| Compound | Symmetry | Theory | Remark | Result |
|---|---|---|---|---|
| Sr2CuAgAs2 | P-6m2 | HSE06 | - | theoretical energy gap 0.58 eV |
| Li$_3$CoO$_3$ | P$\bar{1}$ | r2SCAN+U | - | hole effective mass m$_h$* at 14° to the [111] axis 3.1 m_0; hole effective mass m$_h$* at 12° to the [01$\bar{1}$] axis 14 m_0; hole effective mass m$_h$* at 21° to the [1$\bar{1}$$\bar{1}$] axis 23 m_0 |
| Hf2Zn2Ga | C2/m | r2SCAN | - | 400–700 nm absorption cross section per volume of a sphere in water in the small-particle limit 17 μm²/μm³; 700–1350 nm absorption cross section per volume of a sphere in water in the small-particle limit 5.6 μm²/μm³ |
| La$_6$PdAg | I4/mmm | r2SCAN | metallic, and in good metals electrons carry most of the heat | bulk/shear modulus ratio 2.23; longitudinal speed of sound 2.87 km/s; shear wave velocity 1.52 km/s; Debye sound velocity v$_D$ 1.70 km/s; Debye temperature (Θ$_D$) 159 K; minimum lattice thermal conductivity κ$_{min}$ 0.33 W/mK |
| Pd$_2$HfSn | Pmmn | r2SCAN | - | Im ε$_{inter}$ at ħω = 0.5 eV 41; Im ε$_{inter}$ at ħω = 0.75 eV 26; Im ε$_{inter}$ at ħω = 1 eV 21; Im ε$_{inter}$ at ħω = 1.25 eV 24; Im ε$_{inter}$ at ħω = 1.5 eV 26; Im ε$_{inter}$ at ħω = 2 eV 20 |
| La$_3$Al$_2$Ge$_2$ | Immm | r2SCAN | - | intraband plasma frequency 2.12 eV; root mean square (RMS) electron velocity on the Fermi surface 3.40 ×10⁵ m/s; ρλ 41.3 ×10⁻¹⁶ Ω m²; ħω_p,min 0.80 eV; maximum plasma frequency 3.20 eV; best-axis ρλ 20.0 ×10⁻¹⁶ Ω m² |
| KScGeTe3 | P21/m | r2SCAN+rVV10 shifted to the HSE06 gap | - | static refractive index n(0) 3.12; electronic contribution to the dielectric constant 9.74; n at 589 nm 3.46; static electronic birefringence 0.768; Δn(589 nm) 0.556; E$_{onset}$ (direct absorption, α = 1/μm) 1.37 eV |
| Ta$_3$B$_2$ | P4/mbm | r2SCAN | - | color coordinate L* 77; CIELAB a* 0.00; CIELAB b* 2; C* (CIELAB color) 2 |